Calculated properties

The Cu-N pair (Cu on Rh's site and interstitial N) in Rh in Fm-3m (108-site supercell, 2.03 Å apart, sharing 4 host neighbours, N beside 5 Rh) was studied in r²SCAN, where its minimum N-Rh distance equals 1.97 Å.